Crystal; Symmetry; Case; Method; Result
In2Al2PAs3; Amm2, No. 38; -; PW91; cell volume per atom 25 A^3/atom
InCu7O4; C2/m; F substituting for O (4-fold site), 1 in 12; DFT (PBEsol); "mean dopant–neighbour distance over the 4 closest atoms 2.239 Å; relative variation of the volume per atom -5.872 %"